We ran r²SCAN on trigonal Ru2SrO6 (P-31m, no. 162) (biaxially strained by -4.5% in the (0001) plane) and found that its εzz (z normal to the (0001) plane) is 7.008 %. We ran LDA on orthorhombic Sn4Se2STe (Cmmm, no. 65) (remark: without LO-TO splitting) and found that its highest-frequency Γ mode without LO–TO splitting is 164 cm^-1. We ran rVV10 on rhombohedral Zr3SeS5 (R3, no. 146) (biaxially strained by +0.5% in the (0001) plane) (remark: without LO-TO splitting) and found that its highest-frequency Γ mode without LO–TO splitting is 301 cm^-1. We ran LDA on tetragonal SrLiNaSiO4 (I-4, no. 82) and found that its Hill-averaged shear modulus GH is 51.10 GPa, its E_VRH is 131.0 GPa, its maximum zone-centre phonon frequency ω_max of the modelled cell is 867.8 cm^-1, its energy of mixing ΔE_mix (reference states: Li2SrSiO4 and Na2SrSiO4, both in space group I-42m) is -17.29 meV/atom, its Poisson's ratio (Hill) is 0.282 and its longitudinal sound speed in the polycrystalline material is 6.643 km/s. We ran LDA on hexagonal NbTiSiC (P63mc, no. 186) and found that its volume per atom is 13 Å³ per atom. When tetragonal Al2Co3Mg (P4/mmm, no. 123) is calculated with PBEsol, the enthalpy of formation is -0.3 eV atom⁻¹. We ran rVV10 on orthorhombic Hf2TeSe (Imma, no. 74) and found that its bulk modulus B is 46 GPa. We ran v2-sregTM on trigonal WTaSe2Te2 (P3m1, no. 156) (+1% biaxial (0001) strain at constant perpendicular cell length) and found that its electronic DOS in a window of about ±0.2 eV centered on the Fermi energy is 0.500 states/eV per atom. We ran PET-OMat-S (machine-learned potential) on tetragonal ZnAuIrZr (I-4m2, no. 119) (remark: without LO-TO splitting) and found that its highest-frequency Γ mode without LO–TO splitting is 207 cm^-1. When orthorhombic GaRuZn (Pmmm, no. 47) is calculated with SevenNet-l3i5 (machine-learned potential) (remark: without LO-TO splitting), the highest-frequency Γ mode without LO–TO splitting is 283 cm^-1. We ran LDA on tetragonal Ru2SrAs2 (I4/mmm, no. 139) and found that its volume per atom is 18 Å³ per atom. We ran r²SCAN on K2NiF4-type ZrBa2O4 (at 6 GPa) and found that its ΔV/V0 is -4.478 %. We ran PBEsol on Sc6Co3InGa2 (Cmmm) and found that its bulk modulus B is 98 GPa. When InScCu4 (F-43m) is calculated with HSE06, the volume per atom is 15 Å³ per atom. When tetragonal Cr2LaGe2C (P4/mmm, no. 123) is calculated with rev-vdW-DF2, the electronic DOS in a window of about ±0.4 eV centered on the Fermi energy is 0.700 states/eV per atom, the spin polarization near the Fermi level is 4.49 % and the largest local spin magnetic moment μ_spin is 1.382 Bohr magnetons. When rhombohedral Tl2SnSe2O8 (R-3m, no. 166) is calculated with HSE06, the computed lowest direct bandgap is 4.373 eV. We ran PBEsol on W2SiGe3 (C2) and found that its enthalpy of formation is 0.0 eV atom⁻¹. When rhombohedral MgCd4S3Te2 (R3m, no. 160) is calculated with SevenNet-0+D3(BJ) (machine-learned potential) (remark: without LO-TO splitting), the highest-frequency Γ mode without LO–TO splitting is 334 cm^-1. When hexagonal SnCoMg2 (P63/mmc, no. 194) (uniaxial [11-20] strain of +2%) is calculated with SevenNet-0 (machine-learned potential), the lowest ω_opt(Γ) (< 0 if imaginary) is 76.90 cm^-1. When Zr2PtAl3 (Cmmm) is calculated with PET-OMat-S (machine-learned potential), the enthalpy of formation is -0.7 eV atom⁻¹. When orthorhombic ZnNiLa2 (Amm2, no. 38) is calculated with HSE06, the volume per atom is 26 Å³ per atom. We ran r2SCAN+D3(BJ) on monoclinic SrBa3Te2Br4 (Pm, no. 6) and found that its mh* (harmonic average over directions) is 0.942 m_e, its maximum zone-centre phonon frequency ω_max of the modelled cell is 139.8 cm^-1 and its energy of mixing ΔE_mix (reference states: Sr2TeBr2 and Ba2TeBr2, both in space group R-3m) is 3.813 meV/atom. When Pd2Ni4ZnCd5 (I4/mmm) is calculated with SevenNet-0 (machine-learned potential), the enthalpy of formation is -0.1 eV atom⁻¹. We ran PBEsol+U on Pb2TiHfO6 (P4mm) and found that its volume per atom is 13 Å³ per atom.